Simulation summary

A surface Cu atom (bonded to 8 Cu, and to N of the adsorbate; 0.2 Å above the adsorbate-free surface's top heavy atom; one of 3 alike) beside the adsorbed product of the step N2H4 → NHNH2* + H* (N2H4 dissociates at a bond to H) on bare Cu(100) (coverage 0.99 per nm²) was studied in r²SCAN+rVV10 (remark: the product may have lower forms), where its minimum Cu–Cu bond length equals 2.50 angstrom, its upper end of the Cu–Cu bond-length range equals 2.63 angstrom and its r(Cu_surf–N_ads) equals 2.01 angstrom.